DFT results

We ran r2SCAN on a (100) slab of monoclinic Ir₂Fe (C2/m) (14.0 Å film) (remark: not the ground state; doubtful) and found that its work function Φ is 5.04 eV.
We ran PBEsol on antimony substituting for sulfur (SbS) in chalcopyrite silver aluminium sulfide (I4̄2d) (1 in 16) and found that its total spin magnetic moment of the cell is 0.998 μ_B and its maximum local spin moment is 0.216 μ_B.
When rubidium substituting for strontium (RbSr) in rock-salt strontium oxide (Fm3̄m) (1 in 16) is calculated with vdW-DF-cx (remark: doubtful: it includes the strain energy of another functional's geometry), the substitution energy E_sub is 4.73 eV.
When monoclinic SnGeTe₂S₂ (C2) is calculated with PET-MAD-S 1.6+D3(BJ) (machine-learned potential), the largest normal-mode wavenumber at the simulation cell's Brillouin-zone center is 361.0 1/cm and the enthalpy of mixing ΔH_mix from the I4̄ end members SnGeS₄ and SnGeTe₄ is 11.24 meV atom⁻¹.
We ran DD-r2SCANH on the neutral fluorine interstitial (Fᵢ) in rhombohedral RaB₂PbO₆ (R3̄) (30-atom cell) (remark: doubtful) and found that its calculated largest Eg near the Fermi energy is 3.146 eV.
We ran PBEsol on rhombohedral La₂CoMnO₆ (lanthanum cobalt manganite) (R3̄) and found that its bulk modulus B0 is 180 GPa.
When monoclinic La₅NO₂Se₄ (C2/m) is calculated with r2SCAN, the average bond length from Se to its 3 closest atoms is 3.059 angstrom.
When tetragonal Pt₂Ta₅Ti (P4̄m2) is calculated with LDA, the average volume per atom is 16.3 Å^3/atom.
We ran HSE06 on a (111) slab of cubic RuMg₂H₆ (Fm3̄m) (15.2 Å film) and found that its calculated band gap is 4.49 eV.
We ran r2SCAN+rVV10+SOC on orthorhombic Hg₂MgS₃ (Cmc2₁) and found that its average electron effective mass is 0.14 mₑ.
When TaW4Mo (P-3m1) is calculated with EAM (force field) (remark: without LO-TO splitting), the highest Γ-point phonon frequency is 229 1/cm.
We ran PBEsol on Ga substituting for Mg in Mg2AgInS4 (I-42m) (1 in 10) and found that its substitution energy E_sub is 2.45 eV.
We ran HSE06 on a 2D sheet of orthorhombic ordered Sn₀.₅Ge₀.₅Te (Pmc2₁) (1 layer) (remark: doubtful) and found that its electron affinity (EA) is 3.07 eV.
When a (112̄0) slab of trigonal Ti₂NbSiC₄ (P3m1) (6.5 Å film) is calculated with PET-OMAD-S (machine-learned potential), the surface energy σ is 1.95 J/m^2.
We ran r2SCAN on a (110) slab of tetragonal ZnRu₂Y₃ (P4/mmm) (7.2 Å film) and found that its ⟨dNN⟩ is 2.876 angstrom, its vertical distance between the film's topmost and bottommost nuclei is 4.940 angstrom and its smallest interatomic separation is 2.741 angstrom.
We ran r2SCAN on indium substituting for antimony (InSb) in cubic PtSbSe (P2₁3) (1 in 16) and found that its average DOS within approximately ±0.4 eV of the Fermi level is 0.392 states/eV per atom.
When a 2D sheet of 1T-hafnium diselenide (1 layer) is calculated with rev-vdW-DF2, the hole conductivity effective mass (directional harmonic mean) is 0.174 mₑ.
We ran HSE06 on a (100) slab of tetragonal Cu₂LaP₂ (P4/nmm) (6.3 Å film) and found that its work function Φ is 3.93 eV.
When a (100) slab of tetragonal BiSn₂Ga₂ (P4/mbm) (8.6 Å film) is calculated with HSE06, the average DOS within approximately ±0.2 eV of the Fermi level is 0.375 states/eV per atom.
We ran rVV10 on a 2D sheet of monoclinic Pt₃TeS₂Se₃ (Cm) (1 layer) (remark: doubtful) and found that its electron affinity (EA) is 4.37 eV.
When tetragonal Cd₄Rb₂Cs₂Sb₃As (I4mm) is calculated with HSE06 (remark: doubtful), the calculated band gap is 0.28 eV.
We ran HSE06 on the (101) surface of Nb4MoGe3 (I4/mcm) (11.3 Å film) and found that its work function Φ is 4.03 eV.
We ran HISS on a (100) slab of tetragonal SnIn₂Au₄Sb (I4/mmm) (5.6 Å film) (remark: doubtful) and found that its work function Φ is 4.49 eV.
We ran r2SCAN on BeHg2ZnSeTe3 (Pm) and found that its average volume per atom is 28.5 Å^3/atom.